With r2SCAN + one-dimensional multiphonon theory with HSE06 coupling, we obtain for a complex of N on the O site and a Ga vacancy (N(O)–V(Ga)) in monoclinic Ga2O3 (CN(Ga site) = 4 O at 1.84 Å on average, CN(O site) = 3 Ga at 1.87 Å on average, total moment 1 μ_B in the -1 charge state and 0 μ_B in the -2 charge state, using the metastable structure of the -2 charge state) (remark: one charge is never the lowest (negative U); a lower electronic state was found; the host also self-traps holes; from an extrapolated curve; other routes probably dominate; such values missed their lab check badly, and real capture can be far faster) a direct nonradiative multiphonon hole capture cross section at room temperature, initial charge state -2 of 8e-18 cm².
With r2SCAN+rVV10, we obtain for the band of the C-C stretch of CH bonded to two C and Ru (mixed with the bend of CH bonded to two C and Ru; 2 modes per cell) at the reacting site after the step N-H* + Ru(EtCp)(dmpd) → N-Ru(EtCp)* + Hdmpd (dmpd = 2,4-dimethylpentadienyl) on NH2/NH-terminated β-Si3N4(0001) (6.0 NH2 nm⁻², 6.0 NH nm⁻²) (1.5 nm² surface cell) (remark: such values missed their lab check in r2SCAN+rVV10; the product may have lower forms) an intensity-weighted average harmonic wavenumber of 1380 1/cm and a harmonic frequency of the deuterated isotopologue (D replacing H) of 1333 1/cm.
Calculations on Ag on Si's site in zinc-blende SiGe [F-43m] (an ordered alloy, charge 0, spin 1/2, about Cs symmetry, nucleus: Ge with 3 Si at 2.35 to 2.40 Å and 1 Ag at 2.51 Å, 4.02 Å from the atom with the most spin) with r2SCAN on HSE06 geometries (remark: not the lowest state that a search found; not HSE06's ground state; may be spin-contaminated; sensitive to the k-mesh; rough, as it's sensitive to the k-mesh; the isotropic part lacks core polarization) yield an isotropic ⁷³Ge hyperfine constant of 40.5 MHz and a ⁷³Ge dipolar hyperfine constant T (A∥ = a_iso + 2T) of 12.2 MHz.
With PBE0-D3(BJ)//ωB97X-D3(BJ), we obtain for the RhCl3···N2H4 precursor complex on the gas-phase oxidative-addition pathway to Rh(NH2)2Cl3 (S = 0) (remark: not checked against measurements; a ground state's spin is unsure) an enthalpy change from the free reactants at 298 K of -186.3 kJ/mol.
With r2SCAN with semicore states, we obtain for an O atom (bonded to 2 In and 2 Zn at 1.99 to 2.17 Å) in amorphous indium-zinc oxide (2:1 In:Zn) (melt-quench model no. 6, without defects) (remark: such values missed their lab check; a learned potential made the glass) a ¹⁷O C_Q of -2.14 MHz.
With DD-PBE0 on HSE06 geometries, we obtain for a complex of Cl on the O site and N on the O site (Cl(O)–N(O)) in α-Al2O3 [No. 167] (charge +1, spin 1/2, about C1 symmetry, nucleus: Al with 4 O at 1.75 to 2.13 Å, 1 N at 2.02 Å and 1 Cl at 2.15 Å, 2.02 Å from the atom with the most spin) an e²qQ/h of ²⁷Al of 8.00 MHz and an integrated spin magnetization in the atom's Voronoi volume of 0.008 electrons.
With RPBE//rev-vdW-DF2, we obtain for the reaction H2O2* → OOH* + H* on Rh(111) precovered with 9.9 CO per nm² (1.01 nm² cell) (remark: an adsorbed state may be short-lived) an E_a,rev (from separately adsorbed products) of 0.71 eV.
With r2SCAN molecular dynamics, we obtain for the recoil ejection of AlF from the surface of AlN(0001) with 75% of a monolayer of F, counted per top Al atom (AlF (bridging ligands included) given a 13.7 eV kick normal to and out of the surface, 3 Al-N and 1 F-Al bonds to the surface, Al lying 1.81 Å below the top atom, 1.00 nm² lateral cell, 0 K, one MD run, desorbing fragment = kicked atoms with retained ligands, minus any fragments that broke loose) a magnetization inside the outgoing fragment's atomic spheres at 104.63 fs of 0.25 Bohr magnetons, a magnetization inside the outgoing fragment's atomic spheres at 127.31 fs of 0.31 Bohr magnetons and a magnetization inside the outgoing fragment's atomic spheres at 163.78 fs of 0.25 Bohr magnetons.